Computed values

Crystal; Symmetry; Method; Volume per atom [A^3/atom]
BiSc4Se3; Pmmm; r²SCAN+rVV10; 21.8